DFT results

[DFT-r2SCAN] rocksalt AsSc (space group Fm-3m, cubic): current spin polarization P (majority minus minority) = 0.00 %, minimum directional plasma frequency = 2.62 eV, highest Drude plasma frequency along any direction = 2.62 eV, resistivity scaling figure of merit ρ0 × λ = 52.2 10⁻¹⁶ Ω m², minimum ρλ over the transport axes = 52.2 10⁻¹⁶ Ω m², product of bulk resistivity and mean free path along the least favourable axis = 52.2 10⁻¹⁶ Ω m²
[DFT-r2SCAN] GaY4Zn3 (space group Pmm2, orthorhombic): current spin polarization P (majority minus minority) = 5 %, minimum directional plasma frequency = 1.95 eV, highest Drude plasma frequency along any direction = 4.55 eV, resistivity scaling figure of merit ρ0 × λ = 16.9 10⁻¹⁶ Ω m², minimum ρλ over the transport axes = 10.1 10⁻¹⁶ Ω m², product of bulk resistivity and mean free path along the least favourable axis = 47.7 10⁻¹⁶ Ω m²
[DFT-r2SCAN] Be4Ru (space group I4/m, tetragonal): current spin polarization P (majority minus minority) = 0.00 %, minimum directional plasma frequency = 2.43 eV, highest Drude plasma frequency along any direction = 3.35 eV, resistivity scaling figure of merit ρ0 × λ = 31.2 10⁻¹⁶ Ω m², minimum ρλ over the transport axes = 25.1 10⁻¹⁶ Ω m², product of bulk resistivity and mean free path along the least favourable axis = 35.5 10⁻¹⁶ Ω m²
[DFT-r2SCAN] Mg3NZr3 (space group Fd-3m, cubic): current spin polarization P (majority minus minority) = 5 %, minimum directional plasma frequency = 1.62 eV, highest Drude plasma frequency along any direction = 1.62 eV, resistivity scaling figure of merit ρ0 × λ = 36.0 10⁻¹⁶ Ω m², minimum ρλ over the transport axes = 36.0 10⁻¹⁶ Ω m², product of bulk resistivity and mean free path along the least favourable axis = 36.0 10⁻¹⁶ Ω m²
[DFT-r2SCAN] Ti2TaGe2 (space group P4/mbm): current spin polarization P (majority minus minority) = 0.00 %, minimum directional plasma frequency = 3.07 eV, highest Drude plasma frequency along any direction = 3.81 eV, resistivity scaling figure of merit ρ0 × λ = 18.4 10⁻¹⁶ Ω m², minimum ρλ over the transport axes = 13.3 10⁻¹⁶ Ω m², product of bulk resistivity and mean free path along the least favourable axis = 22.6 10⁻¹⁶ Ω m²
[DFT-r2SCAN] CNZr2 (space group R-3m, rhombohedral): current spin polarization P (majority minus minority) = 0.00 %
[r²SCAN+rVV10] BaIn (space group Cmcm, orthorhombic): current spin polarization P (majority minus minority) = 0.00 %, √⟨v_F²⟩ = 4.46 10⁵ m/s, minimum directional plasma frequency = 1.89 eV, resistivity scaling figure of merit ρ0 × λ = 61.0 10⁻¹⁶ Ω m², minimum ρλ over the transport axes = 57.1 10⁻¹⁶ Ω m², product of bulk resistivity and mean free path along the least favourable axis = 68.2 10⁻¹⁶ Ω m²
[DFT-r2SCAN] Li5PdZn (space group R3m, rhombohedral): current spin polarization P (majority minus minority) = 0.00 %, minimum directional plasma frequency = 5.48 eV, highest Drude plasma frequency along any direction = 6.09 eV, resistivity scaling figure of merit ρ0 × λ = 12.0 10⁻¹⁶ Ω m², minimum ρλ over the transport axes = 11.0 10⁻¹⁶ Ω m², product of bulk resistivity and mean free path along the least favourable axis = 12.6 10⁻¹⁶ Ω m²